When the etch step *CuBr + *Br → CuBr2(g) (the Cu is an adatom, and takes Br from the terrace) on Cu(100) with 1.0 Br/nm² on the terrace (lateral cell area of 1.01 nm²) is calculated with r2SCAN+rVV10, the copper-bromine distance in the transition-state geometry, for the bond that forms is 3.12 Å, the Cu–Br separation at the saddle point (shortest of 4 bonds broken in the reaction) is 2.45 Å, the Cu–Br separation at the saddle point (longest of 4 bonds broken in the reaction) is 3.30 Å and the minimum possible magnitude of the TS imaginary frequency is 42 cm⁻¹.